DFT results

formula; symmetry; method; remark; ΔH_mix relative to Be2SeTe (I-42d) and Cd2SeTe (I-42d) [meV atom⁻¹]
monoclinic BeCdSeTe; Cc, No. 9; hybrid DFT (HSE06); doubtful: it includes the strain energy of another functional's geometry; 27.89